BaZnMnF6 (P312), (10-10) surface, ending in 2 F over Zn, from the bulk band edges by HSE => ionization energy 6.88 eV
Sr2H3I (P-3m1), (10-11) surface, ending in half a plane of H over H and Sr2I, from the bulk band edges by r²SCAN => ionization energy 4.07 eV
Ca5Ga6O14 (Cmc21), (100) surface, ending in CaGa2O4 over 2 O, from the bulk band edges by r²SCAN => ionization energy 7.06 eV
monticellite (calcium magnesium orthosilicate), (010) surface, top layer half a layer of Mg, then O, from the bulk band edges by HSE => ionization energy 6.53 eV
Ba2Cd2Sb3 (C2/m), (010) surface, ending in Ba2Cd2Sb3 over Ba2Cd2Sb3, from the bulk band edges by r2SCAN+rVV10 => ionization energy 3.51 eV
double perovskite NiO₆Sr₂U (101̄), top layer half a layer of O, then half a layer of O and O, from the bulk band edges by HSE => ionization energy 6.42 eV
Ag₂BaCuO₈V₂ (010) (P1̄), top layer O, then O, Ag and AgVO, from the bulk band edges by r²SCAN => ionization energy 6.56 eV
manganese tin fluoride (MnSnF₄) (P1̄), (11̄1) surface, top layer F, then F and F, from the bulk band edges by r2SCAN+U => ionization energy 6.51 eV
C₂CaNiO₆ (011̄2) (R3̄), top layer C, then O, from the bulk band edges by HSE => ionization energy 8.27 eV
clinopyroxene zinc metasilicate (110), top layer O, then Zn, from the bulk band edges by HSE => ionization energy 9.22 eV
PZT 75/25 (100) (I4mm), top layer half a layer of Pb₄O₄, then Zr₃TiO₈, from the bulk band edges by r²SCAN => ionization energy 5.63 eV
barium molybdenum fluoride (BaMoF₆) (P1̄), (011̄) surface, top layer F, then F, F and BaMo, from the bulk band edges by r2SCAN+U => ionization energy 6.92 eV
C₃H₁₀N₂TeZn (001) (Pbcm), top layer H, then H and N, from the bulk band edges by HSE => ionization energy 4.61 eV
lanthanum zinc pentaborate (001) (P2₁/c), top layer BO (out of BO₂), then O (out of BO₂) and B, from the bulk band edges by r²SCAN => ionization energy 7.50 eV
Sr3Ti2O5F4 (I4/mmm), (101) surface, ending in F over Sr, from the bulk band edges by r²SCAN => ionization energy 5.29 eV
copper zinc fluoride (CuZnF₄) (C2/c), (101) surface, top layer 2 F, then CuZn, from the bulk band edges by HSE => ionization energy 9.63 eV
lead tin telluride (PbSnTe₂) (P4/mmm), (001) surface, top layer PbTe, then SnTe, from the bulk band edges by HSE => ionization energy 3.68 eV
cubic perovskite calcium titanate (210), top layer TiO₂, then CaO, from the bulk band edges by r²SCAN => ionization energy 6.02 eV
titanium platinum bismuth antimonide (Ti₃Pt₄Bi₂Sb₂) (I4̄2m), (101) surface, top layer half a layer of Bi, then Pt, from the bulk band edges by HSE => ionization energy 4.60 eV
AlCu₂GaS₂Se₂ (110) (C2), top layer Se, then Ga, from the bulk band edges by HSE => ionization energy 5.97 eV
layered perovskite La₂Li₂O₁₀Ti₃ (101), top layer O, then La, from the bulk band edges by HSE => ionization energy 5.76 eV
potassium tetrachlorozincate (110) (Pna2₁), top layer 2 Cl, then K, from the bulk band edges by HSE => ionization energy 7.32 eV
gold vanadium sulfide (AuV₂S₄) (Imm2), (031) surface, top layer S, then Au, S and V, from the bulk band edges by r²SCAN => ionization energy 5.67 eV
calcium pyroborate (001) (P2₁/c), top layer O, then Ca, from the bulk band edges by HSE => ionization energy 7.14 eV
C₁₄H₁₄Cl₂N₄Pb (001) (P2/c), top layer H, then C, NH, C (out of CCl), 2 H, CH, C, H, C, H, CN, C, C, CN, H, C, H, C, CH, 2 H, CCl, NH, C, H, Pb, H, C, NH, CCl and 2 H, from the bulk band edges by r2SCAN+rVV10 => ionization energy 5.93 eV
AgHg2BS4 (Pmn21), (010) surface, ending in S over Ag, from the bulk band edges by r²SCAN => ionization energy 6.26 eV
AsCdGeP (011) (I2₁2₁2₁), top layer half a layer of As, then Cd, from the bulk band edges by r²SCAN => ionization energy 4.62 eV
F₂La₂OSe (0001) (R3̄m), top layer F, then F and La, from the bulk band edges by r²SCAN => ionization energy 5.10 eV
gallium aluminum antimonide (Ga₂AlSb₃) (I4̄m2), (001) surface, top layer half a layer of Ga, then Sb and Ga, from the bulk band edges by HSE => ionization energy 4.68 eV
sodium carbonate (101) (C2/m), top layer NaCO₂, then O, from the bulk band edges by HSE => ionization energy 5.87 eV
BBaMnO₄ (100) (Pnma), top layer half a layer of O, then B, from the bulk band edges by r2SCAN+U => ionization energy 5.55 eV
barium strontium fluoride (Ba₄SrF₁₀) (I4/m), (312) surface, top layer Ba₄SrF₁₀, then Ba₄SrF₁₀, from the bulk band edges by HSE => ionization energy 8.20 eV